Simulation summary

Calculations on Zr2SiC (space group P63/mmc) with DFT-LDA yield a density of states within about 0.2 eV of the Fermi level of 0.342 states/eV per atom.